Simulation summary

crystal	symmetry	method	remark	formation energy [eV per atom]
CdMg2Te3	Cc	PBEsol	-	-0.68
intermetallic RuRh$_2$Ga$_3$	P4/mmm	PET-OMat-S (machine-learned potential)	-	-0.56
CdPo	F-43m	PET-MAD-S 1.6 (machine-learned potential)	-	-0.37
S$_2$SeTeZn$_4$	P3m1	LDA	doubtful: it includes the strain energy of another functional's geometry	-0.65
intermetallic IrRhIn$_2$	Pmmm	SOGGA	-	-0.26
AsCa$_2$Na$_3$Sb$_2$Sr	Amm2	PBEsol+D3(BJ)	-	-0.87
intermetallic Sr$_2$AgMg	Amm2	HSE06	-	-0.14
LiNOTi	P$\bar{6}$m2	MACE-MPA-0 (machine-learned potential)	-	-2.00